Task: estimate the r2SCAN+rVV10 result for FrK2TaPo4 [I-42m].
Answer: field gradient Vzz (Ta) -0.36 ×10²¹ V/m², field gradient's asymmetry (Ta) 0.00, quadrupole coupling size (Ta) 27.6 MHz, highest NQR line (Ta) 5.92 MHz, field gradient Vzz (Po) 8.93 ×10²¹ V/m² and field gradient's asymmetry (Po) 0.03